Simulation summary

With PBEsol, we obtain for an isolated Sn adatom on a 1T-PtS₂ monolayer (remark: the same calculation in r2SCAN+rVV10 missed its lab check on metal adatoms) an adsorption energy from the free atom (negative if bound) of -1.950 eV.

With RPBE on r²SCAN geometries, we obtain for the point defect La_Pt in PtAl₂ (platinum dialuminide) [Fm3̄m, cubic] (remark: not checked against measurements) a solution energy (against bulk La and bulk Pt) of 3.50 eV.

With HSE06, we obtain for interstitial-type O defect near the interface of a monoclinic HfO₂(001) layer on non-crystalline SiO₂ (0.3 Å into the monoclinic HfO2 from interface 2, bonded to 2 Si at charge +2, bonded to 2 Si at charge -2) (remark: one site in one model; the defect moves or rebonds away from this site; its depth differs with its charge; this method missed its lab check; includes rebonding) a vertical level above valence band of monoclinic HfO2 (charge +1 to 0) of 3.35 eV, a relaxation energy after the vertical transition (charge +1 to 0) of 1.88 eV and a mass-weighted displacement ΔQ between the charge states (+1/0) of 6.6 amu^½ Å.

With LC-ωPBE-D3(BJ)/SMD//B3LYP-D4, we obtain for the aqueous cleavage of the Ti-O bond of TiF3-OTi(OH)3 (a cluster model of TiO2) by F⁻ (3 further explicit waters, etchant at 1 mol/L, a path on which the metal first binds the new group) (remark: this method missed its lab check; the metal has fewer neighbors than in many solids, so may react far more easily than its film; the metal may hold too few waters; ωB97M-V's barriers on metals are below measured ones; forms with a further bridge, which can be much lower, were left out) a log10 of the Eyring rate per bond in s⁻¹ (25 °C, 1 mol/L of etchant) of 4.4.

Calculations on a gain peak (mostly the symmetric C-H stretch of CH3 bonded to In) in the infrared difference spectrum (after less before, reacting groups only, field normal to the surface, 20 cm-1 line width) of the step InMe3 → InMe2* + Me* on pristine Mo(110) (1.1 nm² cell) with r²SCAN+rVV10 (remark: not checked against measurements; the product may have lower forms) yield an infrared intensity gained (per cell, as that of one line of the same height) of 11 km/mol.

Calculations on an N atom (bonded to 5 Ti at 2.09 to 2.27 Å and 1 La at 2.87 Å; bonded to the added La; in the electrode's outer plane) at La on Hf's site (2.8 Å into the monoclinic HfO2(010) from the electrode's outer plane) in a stack of monoclinic HfO2(010) between TiN(001) electrodes with 3.7 more O per nm² with r2SCAN (remark: one small model of the interface) yield a Bader charge of N (ground state) of -1.73 e.

With HSE06 on r²SCAN geometries, we obtain for the recoil ejection of Hf from the surface of hydroxylated monoclinic HfO₂(001) with 7.6 bridging OH per nm² (kick along the outward normal to the Hf atom, which has 6 Hf-O bonds to the surface and lies 1.70 Å below the highest atom, 1.06 nm² cell at 0 K) (remark: not checked against measurements) a frozen-atom removal energy (to take neutral Hf far away with every atom frozen) of 24.86 eV.

With PBEsol + harmonic transition-state theory on rescaled r²SCAN geometries and vibrations, we obtain for Oᵢ migration in TaSi₂ (tantalum disilicide) [P6₂22, hexagonal] (in the slowest direction, along [001]) (remark: not checked against measurements; reaching this path from the most stable site may cost more) a log10 of the diffusivity in m²/s (100 °C) of -14.9, a log10 of the diffusivity in m²/s (400 °C) of -11.3, a log10 of the diffusivity in m²/s (800 °C) of -9.6, an activation energy of diffusion (Arrhenius slope at 400 °C) of 0.60 eV and a log10 of the diffusion prefactor D0 in m²/s (400 °C) of -6.8.

Calculations on a Zn atom (neighbours O at 1.91, 1.95 and 1.99 Å; H at 1.64 Å; nearest metal Zn at 2.62 Å; 1.64 Å from the defect) at interstitial H (charge -1; as H on metal; nearest metals Zn at 1.6 Å, Zn at 1.7 Å, In at 3.3 Å, Zn at 3.5 Å and In at 3.6 Å) in amorphous oxide of In and Zn in the atomic ratio 1:1 with r2SCAN (remark: such values missed their lab check; a learned potential made the glass; usually not the lowest form at this charge) yield a quadrupole coupling C_Q of ⁶⁷Zn of 13.2 MHz and a field-gradient asymmetry η of 0.68.

Calculations on S on O's site next to interstitial Li in β-Ga2O3 [C2/m] (charge +1, on the O site with 3 Ga at 1.84 to 1.94 Å) with r2SCAN (remark: such values missed their lab check, which had only other elements) yield an initial-state Ga 2p binding-energy shift from the perfect crystal (one atom 3.8 Å from the defect's centre) of 0.48 eV and an initial-state Ga 2p binding-energy shift from the perfect crystal (one atom 3.9 Å from the defect's centre) of 0.43 eV.

With r²SCAN+rVV10, we obtain for the etch step Cl(g) → Cl (on the site's own Ge), with none of the surface's bonds parted, though Ge-Ge is stretched to 3.0 Å (the first reaction of Cl• near the Ge-Si dimer bond of (*Ge)2(*SiCl)GeCl) on Si₀.₅Ge₀.₅(100)-(2×1) surface, each dimer atom capped by one Cl (at a site where one Ge atom starts bonded to Cl at 2.16, Ge at 2.44, Ge at 2.45, Si at 2.47 Å, 1.22 nm² cell) (remark: its electronic state is in doubt; one random arrangement of the alloy; the etchant has already bound at the start; the saddle may be that of another motion) a Ge-Cl distance at the transition state (a bond that the reaction forms) of 2.54 Å and a lower bound on the transition state's imaginary frequency of 122 cm-1.

With LAK on r²SCAN geometries, we obtain for an O atom (bonded to 2 In and 1 Zn; 3.11 Å from the defect) at an O vacancy (charge 0; the missing O was bonded to 2 In, 1 Ga and 1 Zn; nearest metals Zn at 1.7 Å, In at 2.1 Å, In at 2.1 Å, Ga at 2.5 Å and In at 3.3 Å) in amorphous In-Ga-Zn-O (In:Ga:Zn = 1:2:1) (remark: such values missed their lab check; a learned potential made the glass) a quadrupole coupling C_Q of ¹⁷O of 4.10 MHz.

Calculations on an Na atom dissolved interstitially in amorphous HfO₂ (Fermi level at mid-gap) with PBEsol on r²SCAN geometries (remark: not checked against measurements; a learned potential made the glass) yield a most stable charge state of 1 e.

With r2SCAN, we obtain for NbAl3 [I4/mmm] (D022 structure, in biaxial tension in (100), equal strains in the plane, free along its normal) (remark: past the first instability in r2SCAN) an in-plane normal stress (along [010], at the highest stress, positive in tension) of 15.8 GPa, an in-plane normal stress (perpendicular to [010] in the plane, at the highest stress, positive in tension) of 19.7 GPa, a shortest Nb-Al distance (among the unstrained crystal's neighbours, at the highest stress) of 2.77 Å, a longest Nb-Al distance (among the unstrained crystal's neighbours, at the highest stress) of 3.24 Å, a shortest Al-Al distance (among the unstrained crystal's neighbours, at the highest stress) of 2.77 Å and a longest Al-Al distance (among the unstrained crystal's neighbours, at the highest stress) of 3.14 Å.

With HISS, we obtain for O vacancy with added N near the amorphous SiO₂/amorphous InGaZnO₄ interface (model 2) (6.6 Å into the amorphous InGaZnO4 from interface 1) (remark: one site in one model; shallow levels aren't counted; the passivant doesn't stay bonded at the defect; the defect moves or rebonds away from this site; includes a wider rearrangement of the stack; a more oxidized form may be more stable) a stable charge with the Fermi level at the VBM of amorphous InGaZnO4 of 5 e.

Calculations on oxygen interstitial in low-density a-InGaZnO₄ with a density of 5.53 g cm⁻³ (at a site where it rests at charge 0 as a peroxide ion, with O bonded to In at 2.29 Å, In at 2.29 Å, and O bonded to In at 2.12 Å, In at 2.22 Å, In at 2.31 Å) with r2SCAN (remark: a learned potential made the glass; not checked against measurements, and a related check on crystals missed; a single hole may be bound too weakly; one site in one model; a lower form exists) yield a transition level below conduction band (-1/-2) of 1.06 eV and a transition level above valence band (-1/-2) of 0.18 eV.

With DD-r²SCAN, we obtain for the (Hᵢ–Sc_Hf) defect complex in ordered Hf₀.₅Zr₀.₅O₂ [Pc, monoclinic] (an ordered alloy, in its lowest form at each charge) (remark: not checked against measurements) a transition level above valence band (0/-2) of 4.60 eV, a pressure coefficient of the transition level's height above the valence band (0/-2) of 9 meV/GPa and a pressure coefficient of the transition level's depth below the conduction band (0/-2) of 5 meV/GPa.

With r²SCAN+rVV10, we obtain for Mo_Al near the interface of monolayer MoS₂ capped with amorphous Al₂O₃ (5.0 Å into the amorphous Al2O3 from interface 1, at a site bonded to 4 O) (remark: one site in one model; shallow levels aren't counted; includes a wider rearrangement of the stack) a stable charge with the Fermi level at the VBM of monolayer MoS2 of 2 e and a stable charge with the Fermi level at the CBM of monolayer MoS2 of 1 e.

Calculations on an O atom (bonded to 3 Ga and 1 Zn; to 3 Ga without the defect; 2.70 Å from the defect) at an O vacancy holding one H (charge -1; as H on metal; the missing O was bonded to 2 Ga and 1 Zn; nearest metals Ga at 1.4 Å, Ga at 1.8 Å, Zn at 2.8 Å, Ga at 3.2 Å and Ga at 3.3 Å) in amorphous oxide of Ga and Zn in the atomic ratio 5:1 with HSE06 on r²SCAN geometries (remark: such values missed their lab check; a learned potential made the glass; metals trap two of the electrons) yield a quadrupole coupling C_Q of ¹⁷O of -2.26 MHz.

Calculations on the formation of [Pb(C₂O₄)₂(H₂O)]²⁻ from [Pb(C₂O₄)(H₂O)₃] and C₂O₄²⁻ with release of 2 H₂O in aqueous solution (ligand, in any protonation state: oxalate) with ωB97M-V/SMD//B3LYP-D4 with 12 explicit outer waters (remark: this method missed its lab check; the method's mean absolute error on like measurements is 2.5 log units) yield a log10 of the binding constant at 25 °C of 1.8 and a standard Gibbs energy of reaction at 25 °C of -10.5 kJ/mol.

With rev-vdW-DF2, we obtain for the reaction SiH3Cl* → SiH2Cl* + H* on Si-terminated PtSi(011) (axes b < a < c) precovered with 3.8 CH3 per nm² (1.58 nm² cell) (remark: this method missed its lab check on clean surfaces' barriers) an activation barrier from the adsorbed reactant of 0.23 eV and a reverse activation barrier from the separately adsorbed products of 1.52 eV.

With HSE06 on r²SCAN geometries, we obtain for an O atom (bonded to 3 Ga; 3.92 Å from the defect) at interstitial H (charge +1; as a hydroxyl; nearest metals Ga at 2.4 Å, Ga at 2.5 Å, Ga at 2.6 Å, Ga at 2.8 Å and Ga at 3.1 Å) in amorphous In-Ga oxide (In:Ga = 1:5) (remark: such values missed their lab check; a learned potential made the glass; includes a lasting rearrangement of the glass) a quadrupole coupling C_Q of ¹⁷O of 5.93 MHz.

Calculations on gaseous Rh(NH2)4F2 with r²SCAN-D4//ωB97X-D3(BJ) (remark: spin-contaminated) yield an energy of the quartet relative to the doublet of 23.2 kJ/mol.

Calculations on a C atom (in a molecule with no bond to the surface; bonded to H and 2 N; C-N 1.33 to 1.34 Å) of intact adsorbed 1,2,4-triazole on hydroxylated α-Al₂O₃(0001) surface with 15.3 bridging OH groups per nm² (coverage 0.73 per nm²) with r²SCAN+rVV10 yield a bond length C-H of 1.08 Å and a height above the adsorbate-free surface's top heavy atom of 3.7 Å.

Calculations on the aqueous cleavage of the Si-N bond of SiF3-NHSiH3 (a cluster model of silicon nitride) by water (4 further explicit waters, in pure water, associative path) with B3LYP-D4/C-PCM (remark: this method missed its lab check; rough, as its top isn't a saddle; ωB97M-V's Si-N barriers are far below those from measured etch rates) yield a Gibbs energy rise at 25 °C (between the two points that set ωB97M-V's barrier) of 24.2 kJ/mol.

With r²SCAN+rVV10, we obtain for a parallel bilayer of CdI2-type PbCl2 in AbC CaB stacking (sites lettered from the bottom, anions in capitals) (remark: not checked against measurements) an energy relative to AbC AbC stacking of 77.26 meV per unit cell and an interlayer spacing between the facing atomic planes of 3.678 Å.

With CCSD(T)//ωB97X-D3(BJ), we obtain for the gas-phase formation of GaH₃ and AlH₂(CH₃) from GaH₂(CH₃) and AlH₃ via ligand exchange (remark: not checked against measurements) a reaction enthalpy at 298 K of -7.2 kJ/mol.

With PBEsol ΔSCF on HSE06 geometries, we obtain for an O atom (bonded to 1 H at 1.01 Å, 1 Zn at 1.99 Å and 2 In at 2.21 to 2.29 Å; bonded to the added H; 4.0 Å into the amorphous In3GaZn2O8 from the interface) at interstitial H (charge +1; 3.2 Å into the amorphous In3GaZn2O8 from the interface) in a stack of amorphous HfO₂ film on amorphous In₃GaZn₂O₈ (remark: atoms' shifts narrowly missed their lab check; one small model of the interface) a core-level O 1s binding-energy shift (relative to the same atom without the defect) of 1.76 eV, an initial-state part of the O 1s shift (relative to the same atom without the defect) of 1.13 eV and a final-state (screening) part of the O 1s shift (relative to the same atom without the defect) of 0.63 eV.

Calculations on the point defect Tc_Ti in rutile titanium(IV) oxide (charge -2, spin 3/2, about Cs symmetry, nucleus: Ti with 6 O at 2.00 to 2.03 Å, 3.58 Å from the atom with the most spin) with r²SCAN on HSE06 geometries (remark: this charge is never the stable one) yield a net spin on the atom (in its Voronoi cell) of 0.519 electrons.

With r²SCAN-D4//ωB97X-D3(BJ), we obtain for the gas-phase oxidative addition PtCl2(CO) + SiHCl3 → PtH(SiCl3)Cl2(CO) (remark: the same calculation in ωB97M-V missed its lab check on transition metals' reaction enthalpies; a species has a lower, rearranged form) a reaction enthalpy at 298 K of -118.7 kJ/mol.

Calculations on Zn_Sc at the Σ5 (310)[001] STGB in L1₂ Al₃Sc (one solute atom per 1.06 nm²) with PBEsol (remark: not checked against measurements) yield a segregation energy from a substitutional site in bulk Al3Sc (negative if bound) (most stable site) of -0.95 eV.

Calculations on one CH4 molecule in amorphous Si₄₆N₃₂C₂₆H₂₈ (SiCN:H, [H] = 21 at.%) (at one cell's bottleneck, in a ring of 10 Si, 6 C and 4 N atoms, centred 1.82 Å from the nearest atom of the undisturbed glass, closest contact H to H 1.73 Å) with transition-state theory on r²SCAN+rVV10 (remark: not checked against measurements; the glass is a bond-switching model; for the intact gas, which may also react with the glass; uncertain by an order of magnitude or more; a real film may be far more permeable) yield a log10 of the permeability in mol/(m s Pa) (that cell's, dilute gas, 25 °C) of -33.6, a log10 of the permeability in mol/(m s Pa) (that cell's, dilute gas, 200 °C) of -26.8 and a log10 of the permeability in mol/(m s Pa) (that cell's, dilute gas, 400 °C) of -23.3.